DFT results

The B-Si pair (BAl–SiAl) in wurtzite AlN (P6_3mc) (charge 0, spin 1/2, about C1 symmetry, nucleus: Al with 4 N at 1.88 to 1.94 Å and 1 B at 2.46 Å, 2.46 Å from the atom with the most spin) was studied in DD-PBE0 on HSE06 geometries (remark: the isotropic part lacks core polarization), where its ²⁷Al isotropic hyperfine coupling constant equals -10.1 MHz and its ²⁷Al anisotropic hyperfine constant b (A∥ = a + 2b) equals 6.37 MHz.